Simulation summary

Crystal & Case & Theory & Q_Bader(Ba), mean [e] & Q_Bader(Zr), mean [e] & Q_Bader(O), mean [e] \\
\hline
polar orthorhombic (Pca21) ZrO2 with Ba on 3.12% of the cation sites and compensating vacancies on 1.56% of the O sites & (111) film, in-plane biaxial strain -2%, a single quasi-random Zr31BaO63 configuration & r2SCAN+rVV10 & 1.52 & 2.68 & -1.34 \\